Computed values

Formula & Symmetry & Theory & Result \\
\hline
Rh3InPbS2 & R-3m & DFT-r2SCAN & ε′(633 nm) -4.0; ε2 at 633 nm 16 \\
Mn2Sb3O5I3 & P-1 & r2SCAN+U+rVV10 & m* of holes at 6° from the normal to (100) 2.5 m0; valence-band hole effective mass at an angle of 14° to c 5.8 m0; effective mass of holes at 8° to the b-axis 25 m0 \\
Ba3LaTi2O9 & P-3m1 & DFT-r2SCAN & La-site Vzz -18.9 ×10²¹ V/m²; electric field gradient asymmetry η at the lanthanum nucleus 0.00; unsigned quadrupole coupling constant (QCC) of La 94.1 MHz; frequency of the uppermost La NQR line 20.2 MHz; Ti-site Vzz 1.38 ×10²¹ V/m²; electric field gradient asymmetry η at the titanium nucleus 0.00 \\
Zn3Al13 & Amm2 & DFT-r2SCAN & Zn-3d N(EF) per eV per Zn atom 0.016; Al-3p N(EF) per eV per Al atom 0.24 \\
Ni6CuZn2 & C2/m & DFT-r2SCAN & 3d orbital population per Ni atom (occupied states) 8.9; band center ε_3d − EF of occupied Ni states -1.83 eV; 3d orbital population per Cu atom (occupied states) 9.8; band center ε_3d − EF of occupied Cu states -3.06 eV; 3d orbital population per Zn atom (occupied states) 10; band center ε_3d − EF of occupied Zn states -7.35 eV \\
Y4AsP2 & Cmcm & DFT-r2SCAN & atomic volume 25 A^3/atom \\
Ho4FeGa12 intermetallic & Im-3m & DFT-r2SCAN & first-neighbor distance r(Fe–Ga) 2.46 Å; minimum Ga–Ga interatomic distance 2.78 Å; first-neighbor distance r(Ho–Ga) 3.01 Å \\
TlCuTeSe3 & Cmcm & r2SCAN+rVV10 & Tl-site Vzz 8.97 ×10²¹ V/m²; electric field gradient asymmetry η at the thallium nucleus 0.74; Cu-site Vzz 0.80 ×10²¹ V/m²; electric field gradient asymmetry η at the copper nucleus 0.94; unsigned quadrupole coupling constant (QCC) of Cu 4.26 MHz; frequency of the uppermost Cu NQR line 2.43 MHz \\
YMg5Pt6 intermetallic & P2/m & DFT-r2SCAN & computed fundamental gap including spin–orbit effects 0.00 eV \\
K2CaZn2Se4 (potassium calcium zinc selenide) & C2/m & r2SCAN+rVV10 & mean K Bader volume 22.0 Å^3; mean Ca Bader volume 13.5 Å^3; mean Zn Bader volume 14.3 Å^3; mean Se Bader volume 37.3 Å^3 \\
Mg4Pd5Bi intermetallic & P4/mmm & DFT-r2SCAN & shear modulus 21.2 GPa; Young modulus 59.5 GPa; transverse contraction ratio 0.40; crystal density 8.28 g/cm³; inverse volume compressibility 103 GPa; Ranganathan–Ostoja-Starzewski anisotropy index 16 \\
LaIrGe2 (lanthanum iridium germanide) & Immm & DFT-r2SCAN & unscreened free-electron (Drude) plasma energy 2.88 eV; minimum unscreened plasma energy over polarizations 1.99 eV; lowest volume plasmon energy Ep 15.40 eV; solar energy absorption of an opaque layer 51 %; luminous transmittance of a 10 nm thick film 29 %; energy width ΔE of the hyperbolic window 0.00 eV \\